Simulation summary

We ran SevenNet-l3i5 (machine-learned potential) on CoCu in #187 and found that its elastic tensor component C44 is 53.65 GPa.